Calculated properties

At the r2SCAN+rVV10 shifted to the HSE06 gap level, triclinic C₁₃H₁₃F₂NO₅ in P1̄, triclinic shows an energy at which direct absorption first reaches 1 per micrometre of 3.33 eV, a calculated absorption threshold measured from the band-gap energy of 0.09 eV, an energy at which direct absorption first reaches 10 per micrometre of 3.34 eV, a direct absorption coefficient at 589 nm of 0.00 per μm and an ideal solar cell efficiency for a 0.5 μm thick absorber with direct absorption only of 1.9 %.

At the r2SCAN level, trigonal Au3 In3 Pd1 Sn3 in P3m1, trigonal shows a formation energy per atom of -0.27 eV atom⁻¹.